First-principles data

* tetragonal BaIr₂Ga₂ [I4/mmm, No. 139]: r2SCAN position of the reflectivity dip 470 nm, reflectivity at the dip 45 %
* tetragonal Zr₂Pd₃Ag [P4mm, No. 99]: r2SCAN position of the reflectivity dip 700 nm, reflectivity at the dip 36 %
* TbCoSi [P4/nmm]: r2SCAN position of the reflectivity dip 420 nm, reflectivity at the dip 35 %
* TiNiPtGa [I-4m2]: r2SCAN position of the reflectivity dip 450 nm, reflectivity at the dip 49 %
* Y6Mg23Ga [Fm-3m]: r2SCAN position of the reflectivity dip 690 nm, reflectivity at the dip 63 %
* tetragonal Hf₂Pt₃Ag [P4mm, No. 99]: r2SCAN position of the reflectivity dip 650 nm, reflectivity at the dip 32 %
* orthorhombic Y₂ScRuGa₃Ge₂ [Amm2, No. 38]: r2SCAN position of the reflectivity dip 580 nm, reflectivity at the dip 46 %
* monoclinic AgTiTe₃ [P2₁/m, No. 11]: r2SCAN+rVV10 position of the reflectivity dip 410 nm, reflectivity at the dip 31 %
* tetragonal MgIr₄Si₆ [I4̄2m, No. 121]: r2SCAN position of the reflectivity dip 670 nm, reflectivity at the dip 33 %
* NbNiRuZn [F-43m]: r2SCAN position of the reflectivity dip 480 nm, reflectivity at the dip 54 %
* MgGa5O8 [F-43m]: r2SCAN position of the reflectivity dip 520 nm, reflectivity at the dip 2 %
* hexagonal Sc₂CAs [P6₃/mmc, No. 194]: r2SCAN position of the reflectivity dip 600 nm, reflectivity at the dip 45 %
* MgRhIrGa [F-43m]: r2SCAN position of the reflectivity dip 440 nm, reflectivity at the dip 43 %
* tetragonal Ba₂Pt₄ZnSb₃ [P4̄m2, No. 115]: r2SCAN position of the reflectivity dip 710 nm, reflectivity at the dip 50 %
* CaMg3In4 [P4/mmm]: r2SCAN position of the reflectivity dip 450 nm, reflectivity at the dip 71 %
* tetragonal BaAu₃Sn [I4mm, No. 107]: r2SCAN position of the reflectivity dip 470 nm, reflectivity at the dip 49 %
* tetragonal Sc₅Ni₂As [I4/mcm, No. 140]: r2SCAN position of the reflectivity dip 490 nm, reflectivity at the dip 40 %
* monoclinic Ti₅C₄O [C2/m, No. 12]: r2SCAN position of the reflectivity dip 660 nm, reflectivity at the dip 36 %
* rhombohedral Sc₂AuAl₃ [R3̄m, No. 166]: r2SCAN position of the reflectivity dip 390 nm, reflectivity at the dip 39 %
* YSnGe [Cmcm]: r2SCAN position of the reflectivity dip 460 nm, reflectivity at the dip 47 %
* AgCuZnGeTe4 [I-4]: r2SCAN+rVV10 position of the reflectivity dip 650 nm, reflectivity at the dip 27 %
* orthorhombic TaIrB₃ [Cmcm, No. 63]: r2SCAN position of the reflectivity dip 520 nm, reflectivity at the dip 48 %
* Mg2RuAl [P4mm]: r2SCAN position of the reflectivity dip 410 nm, reflectivity at the dip 44 %
* monoclinic Co₂GeSi [P2₁, No. 4]: r2SCAN position of the reflectivity dip 420 nm, reflectivity at the dip 35 %